DFT results

## amorphous oxide of In and Ga in the atomic ratio 2:1, In atom (bonded to 5 O; 3.58 Å from the defect) at interstitial H (charge -1; as a hydroxyl; nearest metals Ga at 2.3 Å, Ga at 2.4 Å, In at 2.6 Å, In at 2.8 Å and Ga at 3.0 Å)
LAK on r2SCAN geometries results
remark: such values missed their lab check, which had only other elements; a learned potential made the glass; it may ionize in a larger cell; metals trap two of the electrons, and in HSE06 such forms are almost never as stable as charge +1; includes a lasting rearrangement of the glass
QCC C_Q for In-115: 289 MHz

## amorphous In-Zn oxide (In:Zn = 1:2), In atom (bonded to 5 O at 2.07 to 2.22 Å), defect-free, quenched sample 6
HSE06 on r2SCAN geometries results
remark: such values missed their lab check, which had only other elements; a learned potential made the glass
QCC C_Q for In-115: 398 MHz

## amorphous oxide of In and Ga in the atomic ratio 1:2, In atom (bonded to 6 O at 2.05 to 2.36 Å), quenched, defect-free, sample ID 8
DFT (r2SCAN) results
remark: such values missed their lab check, which had only other elements; a learned potential made the glass
QCC C_Q for In-115: -348 MHz
quadrupolar asymmetry parameter η_Q: 0.14

## amorphous In-Ga-Zn oxide (In:Ga:Zn = 2:3:1), In atom (bonded to 6 O at 2.08 to 2.28 Å), defect-free, quenched sample 3
HSE06 on r2SCAN geometries results
remark: such values missed their lab check, which had only other elements; a learned potential made the glass
QCC C_Q for In-115: 243 MHz